bixbyite In2O3, defect pair of substitutional magnesium on the indium site and substitutional molybdenum on the indium site (MgIn–MoIn), charge +1, spin 1/2, on the In site with 6 O at a mean 2.18 Å and the In site with 6 O at a mean 2.19 Å, about C1 symmetry, nucleus: In with 6 O at 2.12 to 2.27 Å, 3.4 Å from the atom with the most spin by HSE06 => ¹¹⁵In nuclear quadrupole coupling constant 123 MHz, asymmetry parameter η 0.73, Voronoi atomic spin population ρ 0.009 electrons, site-projected net spin of s character (PAW sphere) 0.007 electrons, p-orbital spin population in the atom's PAW sphere 0.004 electrons, d-orbital spin population in the atom's PAW sphere 0.001 electrons
InGaZnO4 [No. 10], defect pair of substitutional lithium on the zinc site and substitutional lithium on the zinc site (LiZn–LiZn), Ga and Zn ordered in rows, charge -1, spin 1/2, about Cs symmetry, nucleus: In with 6 O at 2.14 to 2.26 Å, 3.06 Å from the atom with the most spin by HSE06 => ¹¹⁵In nuclear quadrupole coupling constant 221 MHz, asymmetry parameter η 0.56, Voronoi atomic spin population ρ -0.002 electrons, site-projected net spin of s character (PAW sphere) -0.001 electrons, p-orbital spin population in the atom's PAW sphere -0.002 electrons